First-principles data

CaMgLa4Se2S4 (space group Pm, monoclinic)
functional: MS-PBEl
atomic volume: 25.1 Å³/atom

L12 niobium trialuminide
functional: OFR2
atomic volume: 15.5 Å³/atom

TiMo2Si2Ge4 (space group C2, monoclinic)
functional: DFT-PBEsol
atomic volume: 14.5 Å³/atom

YScO4 (space group Cm, monoclinic)
functional: DFT-r2SCAN
atomic volume: 11.7 Å³/atom

Mg4AuCu2Al (space group C2/m, monoclinic)
functional: HISS
atomic volume: 17.1 Å³/atom

Co3NiAu2Cu2N2 (space group Fmmm, orthorhombic)
functional: SevenNet-0 (machine-learned potential)
atomic volume: 11.6 Å³/atom

Mg3ZnSe3Te (space group Pmm2, orthorhombic)
functional: DFT-PBEsol
atomic volume: 26.7 Å³/atom

Sc4ZrNi5 (space group P4/mmm, tetragonal)
functional: DFT-PBEsol
atomic volume: 15.4 Å³/atom

La3ScZn4 (space group P4/mmm, tetragonal)
functional: DFT-PBEsol
atomic volume: 23.1 Å³/atom

Ta5WMo4 (space group P4/mmm)
functional: DFT-r2SCAN
atomic volume: 16.7 Å³/atom

Rb3CoH6 (space group Fm-3m)
functional: DFT-r2SCAN
atomic volume: 15.3 Å³/atom

BaCaAg2Zn2 (space group P-3m1, trigonal)
functional: DFT-r2SCAN
atomic volume: 25.5 Å³/atom